Computed values

crystal; space group; system; method; remark; result
amorphous-phase Al2O3; -; over an ensemble of 5 cells of 110 atoms; r²SCAN+rVV10; a learned potential made the glass; density 3.18 g/cm³
clean m-HfO2(001); -; "etch step *HfCl2 + HCl(g) → *HfCl2-Cl + H (on 1 O) (HCl splitting its H-Cl bond; once the site has reacted with 2 HCl), surface area of 1.06 nm² per cell"; HSE06-D3(BJ)//r²SCAN+rVV10; "not checked against measurements; the surface is metastable, as it has a lower form"; ΔE from the separated reactants to the product -1.09 eV
bilayer of GaSe-type In2SSe (Se-In-In-S from the bottom) on InSe in AbbA CaaC stacking; -; bottom-up stacking notation, uppercase anions, strained into a commensurate 1×1 cell; rev-vdW-DF2; "not checked against measurements; sensitive to the choice of valence shells"; "energy referenced to the AbbA BccB configuration -0.42 meV per unit cell; vertical distance between the nearest atomic planes of adjacent layers 3.027 Å"
layered hexagonal polymorph of GaN (kept unbuckled) with magnesium on 6.25% of the metal sites and 2.08% of the nitrogen sites vacant for charge balance; -; cell and ions relaxed to zero stress, single Ga45Mg3N47 SQS cell; DFT (PBEsol); not checked against measurements; "cell length a 3.339 Å; cell parameter c 4.645 Å"
SiO2 (amorphous, 4.1 surface F per nm²); -; "O atom (in C4H12HfO4; bonded to C and Hf; one of 3 alike) of reacted Hf(OMe)4 (split into C3H9HfO3 (on O) and CH3O (on Si)), at a coverage of 0.69/nm²"; PBEsol ΔSCF on r²SCAN+rVV10 geometries; "its lab check passed, but had no case like this; one small patch, and a learned potential made the glass; the surface is metastable, as it has a lower form; other products may be lower"; "EB(O 1s) (adsorbate-free surface E_vac = 0, calibrated to one experimental line) 536.95 eV; O 1s chemical shift referenced to the substrate's own O 1s line -1.83 eV"
SnH2⁻ formation by electron attachment to gas-phase SnH2I with loss of a neutral iodine atom; -; -; ωB97M-V//ωB97X-D3(BJ); not checked against measurements; thermodynamic energy threshold E_thr at 0 K 0.50 eV
the reaction 4 [Al(N(CH3)2)3]2(g) + Ta(CH3)3Cl2(g) → Al3Ta(s) + 3 Al(N(CH3)2)2(CH3)(g) + 2 Al(N(CH3)2)2Cl(g) + 7 HN(CH3)2(g) + 7 CH3NCH2(g); -; -; ωB97M(2) with measured sublimation enthalpies and rev-vdW-DF2's formation energy of the solid; the same calculation in ωB97M-V missed its lab check; enthalpy of reaction at 298 K 17.49 eV
OH- and H-passivated Si(100)-(2×1) with one of each on every dimer and the OH groups lined up on a single side of the row; -; reaction O-H* + MoO2Cl2 → O-MoOCl2(OH)*, 10 Pa gas pressure, 1.18 nm² cell; transition-state theory on HSE06-D3(BJ)//r²SCAN+rVV10; "r2SCAN+rVV10 missed its lab check on sticking probabilities; a higher saddle may lie on the way; an unconfirmed saddle; from a constrained structure, not a true saddle; the product can fall back, so it assumes a further step that takes 1 s; with estimated vibrations"; "log10 of the net turnover frequency in s⁻¹ at 150 °C, neglecting competing reactions -3.5; log10 of the net turnover frequency in s⁻¹ at 250 °C, neglecting competing reactions -4.7; log10 of the net turnover frequency in s⁻¹ at 350 °C, neglecting competing reactions -6.2; log10 of the net turnover frequency in s⁻¹ at 450 °C, neglecting competing reactions -7.3"
gaseous BiH2(SMe); -; -; PBE0-D3(BJ); -; "r(Bi-H) between the central atom and the ligand 1.795 Å; r(Bi-S) between the central atom and the ligand 2.504 Å; central Bi atomic charge from intrinsic atomic orbitals 0.46 e; atoms-in-molecules (AIM) charge of the central Bi atom 0.94 e"
reaction Ni(iPr-amd)2* → Ni(CH3CH(CH3)NC(CH3)NC(CH3)CH3)(iPr-amd)* + H* on Al/Ni-terminated NiAl(110) precovered with 21.9 Ni per nm²; -; 1.64 nm² cell, iPr-amd: N,N'-diisopropylacetamidinate; r²SCAN+rVV10//rev-vdW-DF2; "the same calculation in rev-vdW-DF2 missed its lab check on clean surfaces' barriers; the barrier may be far too high, as the path may not begin at the reactant's lowest pose; the surface itself rearranges; may include the slab's own magnetism"; transition-state level on the energy profile, with the gas-phase reactant as zero -2.95 eV
gas-phase ion-pair formation e⁻ + Zr(MeCp)2 → Zr(MeCp)⁺ + MeCp⁻ + e⁻; -; -; B2GP-PLYP-D3(BJ)//ωB97X-D3(BJ); not checked against measurements; thermodynamic energy threshold E_thr at 0 K 8.63 eV
gas-phase dissociative ionization e⁻ + AlMe(NHtBu) → Al(NHtBu)⁺ + CH3 + 2 e⁻; -; -; B2GP-PLYP-D3(BJ)//ωB97X-D3(BJ); not checked against measurements; thermodynamic energy threshold E_thr at 0 K 9.40 eV
rutile tin dioxide; -; Sn vacancy defect (Vac_{Sn}), charge -3, spin 1/2, about C1 symmetry, nucleus: Sn with 6 O at 2.06 to 2.07 Å, 3.56 Å from the atom with the most spin; hybrid DFT (HSE06); the isotropic part lacks core polarization; "¹¹⁹Sn isotropic hyperfine parameter 23.5 MHz; ¹¹⁹Sn dipolar hyperfine coupling T (A∥ = a_iso + 2T) -0.87 MHz"
low-density non-crystalline InGaZnO4 (mass density 5.24 g/cm³); -; "In atom (bonded to 5 O; to 6 O without the defect; 3.57 Å from the defect) at interstitial H (charge -1; as a hydroxyl; nearest metals Ga at 2.4 Å, Zn at 2.5 Å, Ga at 2.6 Å, Zn at 2.6 Å and Zn at 3.0 Å)"; LAK on r²SCAN geometries; "such values missed their lab check, which had only other elements; a learned potential made the glass; metals trap two of the electrons, and in HSE06 such forms are almost never as stable as charge +1; includes a lasting rearrangement of the glass"; ¹¹⁵In nuclear quadrupole coupling constant (C_Q) -243 MHz
gaseous chlorine monofluoride (ClF); -; Cl atom (bonded to F), free gas-phase molecule; r²SCAN on r²SCAN+rVV10 geometries; -; "Bader effective charge of chlorine in the ground state 0.40 e; q_Bader(Cl) with the core hole (hole charge included) 0.99 e"
transition state of the gas-phase silylation Rh(cod)Cp + SiH4 → Rh(SiH3)(cod) + CpH; -; "singlet path, step 2 of 2; cod: 1,5-cyclooctadiene"; ωB97X-D3(BJ); -; "rhodium–carbon distance for the bond that the reaction cleaves 2.28 Å; Mayer bond order of the Rh–C bond broken in the reaction 1.00; hydrogen–silicon distance for the bond that the reaction cleaves 2.61 Å; Mayer bond order of the H–Si bond broken in the reaction 0.04; distance between the Rh and Si atoms that become bonded in the reaction 2.27 Å; Mayer bond order of the new Rh–Si bond made by the reaction 0.98"
nickel monosilicide; #62; B diffusing interstitially; DFT (r2SCAN); "not checked against measurements; a lower path may have been missed"; "diffusion barrier along [100] without ZPE correction 0.95 eV; ZPE-corrected diffusion barrier along [100] 0.95 eV"
gas-phase electron-impact dissociative ionization BiOF + e⁻ → O⁺ + BiF + 2e⁻; -; -; B2GP-PLYP-D3(BJ)//ωB97X-D3(BJ); not checked against measurements; thermodynamic energy threshold E_thr at 0 K 17.37 eV
zinc-blende indium arsenide; -; Ga atom occupying an In lattice site (Ga_{In}), charge state q = 0; r²SCAN + T-matrix and Boltzmann transport; "this method missed its lab check; the host's gap nearly or wholly closes in this functional"; "lattice thermal conductivity at room temperature for a defect concentration of 1 × 10¹⁷ cm⁻³ 24.2 W m⁻¹ K⁻¹; κph (T = 300 K, n_def = 1 × 10¹⁸ cm⁻³) 24.1 W m⁻¹ K⁻¹; lattice heat conductivity for 1 × 10¹⁹ defects per cubic centimeter at room temperature 23.5 W m⁻¹ K⁻¹; kph (300 K, defect conc. 1e20 cm⁻³) 19.9 W m⁻¹ K⁻¹; phononic thermal conductivity at room temperature with 1 × 10²¹ defects per cubic centimetre 11.4 W m⁻¹ K⁻¹"
CH3CH2C(O)CCCHCHC* on Mo(321); -; -; r²SCAN+rVV10//rev-vdW-DF2; the same calculation in rev-vdW-DF2 missed its lab check; ΔEf (vs. CH4(g), H2O(g), H2(g)) 5.82 eV
Ir(CF3C(O)CC(CF3)O) adsorbed on Ir(211); -; -; rev-vdW-DF2; this method missed its lab check; E_form (ref. Ir(s), H2O(g), CH4(g), HF(g), H2(g)) 8.76 eV
Pbcn-phase HfO2 with Fe substituting 18.8% of the cations, compensated by O vacancies at 4.69% of O sites; -; cell and ions relaxed to zero stress, single Hf26Fe6O61 SQS cell; r²SCAN+rVV10; -; "volume/cation 35.73 Å^3; net spin magnetization per simulation cell (FM initial moments) 30 μB"
beta-silicon nitride; -; interstitial C (C_{i}), charge +1, spin 1/2, about C1 symmetry, nucleus: Si with 4 N at 1.71 to 1.91 Å, 2.76 Å from the atom with the most spin; r²SCAN on HSE06 geometries; the isotropic part lacks core polarization; "²⁹Si Fermi contact term -61.1 MHz; anisotropic ²⁹Si hyperfine constant b (A∥ = a + 2b) -3.98 MHz"
fcc Cu(111) / 1 atomic plane of bcc Ta(110) / fcc Cu(111) junction; -; layers given from bottom to top, coincidence supercell of 14:10:14 surface cells, strain ≤ 2.1%, close-packed directions rotated by 9° then 9° from one crystal to the next, both leads in the same orientation; DFT (r2SCAN); "this method missed its lab check; an idealized interface; a layer is distorted or partly rebuilt; it has moments that may be an artifact; a lower structure may exist"; adhesion energy between the tantalum layer and the upper copper 3.96 J/m2
w-ZnO:Be with Be at 25% of cation sites; -; zero stress, one Zn36Be12O48 special quasirandom structure (SQS), single-domain; DFT (r2SCAN); not checked against measurements; "piezoelectric tensor component e31 -0.56 C/m²; piezoelectric tensor component e15 -0.41 C/m²; clamped-film piezoelectric coefficient e31,f -1.02 C/m²"
CsCl-type ScZn; -; r2SCAN lattice parameters and atomic positions; DFT (PBEsol); -; product of bulk resistivity and electron mean free path, ρ₀λ, for constant mean free path 10.3 ×10⁻¹⁶ Ω m²
calcium interstitial in amorphous SiO2; -; charge state q = 0, lowest-energy site per supercell, averaged over supercells; DFT (r2SCAN); "not checked against measurements; a learned potential made the glass"; "solution energy relative to bulk Ca -0.60 eV; solution energy referenced to the isolated Ca atom -2.70 eV"
MoF4 adsorbed on the Mo/N-terminated (001) surface of β-Mo2N; -; -; detailed balance with unit sticking on r²SCAN+rVV10//rev-vdW-DF2; "the same calculation in rev-vdW-DF2 missed its lab check on binding energies; may include the slab's own magnetism"; "log10 of the desorption rate constant in s⁻¹ at 200 °C -42.2; log10 of the desorption rate constant in s⁻¹ at 300 °C -31.3; log10 of the desorption rate constant in s⁻¹ at 400 °C -23.8"
HF2⁻-induced Ge–Ge cleavage of Ge(GeH3)F2-GeH3 in water (cluster model for Ge); -; 3 extra explicit H2O, [etchant] = 1 M, associative pathway; ωB97M-V/SMD//B3LYP-D4; this method missed its lab check; "G(reactant complex) − G(separated reactants) at 25 °C 16.0 kJ mol⁻¹; ΔG(INT1, adduct) at 25 °C relative to separated reactants 15.4 kJ mol⁻¹; Gibbs energy of the 2nd intermediate with respect to the infinitely separated reactants at 25 °C (bond ruptured, new group attached to the centre) 115.0 kJ mol⁻¹; free energy at 25 °C of the third activated complex (2 hydrogen transfers) with the separated reactants taken as zero 117.0 kJ mol⁻¹; G(product complex) − G(separated reactants) at 25 °C -12.6 kJ mol⁻¹"
Nb on W's site in free-standing monolayer WSe2 (2H) under 4% biaxial tension; -; -; rev-vdW-DF2; -; stable charge state at midgap Fermi level -1 e
ruthenium monosilicide; #221; bound F–vacancy pair, with the vacancy on the Ru site,, fluorine with 3 Si and 1 Ru in its coordination shell; r²SCAN+rVV10 on rescaled r²SCAN geometries; not checked against measurements; "interstitial F–vacancy binding energy without zero-point correction (positive = attractive) 2.81 eV; zero-point-corrected vacancy binding energy E_bind of interstitial F (ZPE from r2SCAN, positive when binding is favorable) 2.85 eV"
F on O's site in amorphous In-Ga-Zn oxide (In:Ga:Zn = 5:1:3); -; at an O site originally bonded to Zn at 2.10 Å, In at 2.10 Å, In at 2.12 Å, In at 2.33 Å; DFT (r2SCAN); "a learned potential made the glass; not checked against measurements; one site in one model"; "V_O filling energy per ½F2 (charge 0 vacant, +1 occupied, εF at the CBM, negative if energy is released) -4.83 eV; V_O filling energy per ½F2 (charge +2 vacant, +1 occupied, εF at the CBM, negative if energy is released) -3.82 eV"